{"formula": "RhNiZn2", "sg": "Fm-3m", "xc": "r2SCAN", "heat of formation [eV/atom]": -0.4}
{"formula": "SnAg2BeS4", "sg": "I-4, #82", "xc": "HSE06", "cell volume per atom [Å^3/atom]": 21}